Calculated properties

| compound | space group | system | method | remark | result |
|---|---|---|---|---|---|
| sillimanite (Al2SiO5) | - | +2% uniaxial strain along [001], other dimensions held | rigid-ion Morse (force field) | - | strain energy 3.753 meV atom⁻¹; σ_uniaxial (tensile > 0) 5.936 GPa |
| GeSb2Se2Te2 | - | atomically thin sheet | rVV10 | doubtful | CBM depth below vacuum 5.69 eV |
| wurtzite-derived magnesium germanium nitride | - | -3% biaxial strain in the (001) plane, other dimensions held | LDA | - | average distance from each atom to its closest neighbor 1.865 angstrom; minimum distance from N to its nearest neighbors 1.817 angstrom; first-shell N bond distance (max.) 2.038 angstrom |
| CdZnO2 | Cm | +1% biaxial strain in the (001) plane | PET-MAD-S 1.6 (machine-learned potential) | - | strain energy 0.538 meV atom⁻¹; mean in-plane stress σ_∥ (positive = tensile) 0.620 GPa |
| LaTiGe | P4/nmm, no. 129 | - | PBEsol | - | D(E) averaged from about 0.2 eV below to about 0.2 eV above E_F 1.258 states/eV per atom; spin polarization P close to the Fermi level -3.22 %; largest atomic spin magnetic moment 0.113 Bohr magnetons |
| Nb2Mo2Se7Te | P3m1, no. 156 | - | PBE+D3(BJ) | - | single-crystal elastic constant C33 68.42 GPa; single-crystal elastic constant C44 12.61 GPa; Poisson's ratio (Voigt–Reuss–Hill average) 0.261 |
| ordered CdSe0.25Te0.75 | Cm, no. 8 | +2.4% biaxial strain in the (100) plane | PBE | - | harmonic average of the effective mass of holes over crystal directions 0.144 m₀; strain energy 7.790 meV atom⁻¹; mean in-plane stress σ_∥ (positive = tensile) 1.547 GPa |
| Au3In4Sn2 | P-3m1, no. 164 | +0.75% uniaxial strain along [0001] | PBE | - | D(E) averaged from about 0.2 eV below to about 0.2 eV above E_F 0.365 states/eV per atom |